DFT results

a search for hops corrected in HSE06 (with a learned potential, which alone relaxed some or all structures) gives trigonal Zn6Ga10Ge9N26 (P3) a migration barrier for interstitial Cu along the easiest path, by HSE06 of 4.48 eV.